Simulation summary

1. ordered W0.2Mo0.8N (space group P-6m2, #187): r²SCAN+SOC mean density of states in a window of roughly ±0.4 eV centred on EF 0.563 states/eV per atom
2. Be2SnSiP4 (space group I-4): LDA average electron effective mass 0.32 m_0
3. Zr2PdAl (space group P4/mmm, #123): GGA-PBEsol lowest zone-center optical phonon frequency (negative if imaginary) 107.9 cm⁻¹
4. iridium, point defect Co_Ir, 3.7% Co: GGA-PBEsol (remark: doubtful: the k-mesh, or the interpolation on it, may be too coarse) mean density of states in a window of roughly ±0.4 eV centred on EF 0.947 states/eV per atom
5. In4GaAs3Sb2 (space group Cm), (010) surface, 6.6 Å film: SOGGA electron affinity χ 4.46 eV
6. plutonium trihydride (space group P-3m1, #164), point defect Sc_Pu, 1 in 12: PBEsol+SOC mean density of states in a window of roughly ±0.4 eV centred on EF 0.949 states/eV per atom, total spin magnetic moment of the cell 4.576 μB, maximum local spin moment 4.383 μB, maximum absolute local orbital moment 2.569 μB
7. Ga2Al6As5Sb3 (space group Cm), neutral As vacancy (site 3 of 5), 32-atom cell, from the pure elements: LDA (remark: doubtful: it includes the strain energy of another functional's geometry) formation energy 3.74 eV
8. Sc6Zn4CdSi (space group Cmmm, #65): HSE mean density of states in a window of roughly ±0.4 eV centred on EF 0.490 states/eV per atom, mixing energy relative to Sc6Zn5Si and Sc6Cd5Si in the Cmmm structure 8.481 meV/atom